Computed values

Task: estimate the DFT-r2SCAN result for sigma-5 (210)[001] symmetric tilt grain boundary in fcc Cu with W impurity (substituting for Cu 1.7 Å from the boundary plane, one solute atom per 0.86 nm²) (remark: this method missed its lab check).
Answer: E_seg vs. substitutional solute in bulk Cu (E_seg < 0: segregation favored) -0.26 eV